When the SiCl3/Ru(0001) adsorption system is calculated with rev-vdW-DF2, the nearest-neighbour Cl_ads–Ru_surf distance is 2.52 Å, the nearest-neighbour Si_ads–Ru_surf distance is 2.30 Å and the length of the longest Cl-Si bond within the adsorbed species is 2.21 Å.